1. In3Al2PN3As (space group Pm, #6): r2SCAN (remark: doubtful: the cell and its end members may not have kept one structure) energy of mixing from In3Al2N4As and In3Al2P4As in the R3m structure 89.67 meV/atom
2. In3Al2P2N2As (space group Pm, #6): PBEsol energy of mixing from In3Al2N4As and In3Al2P4As in the R3m structure 95.64 meV/atom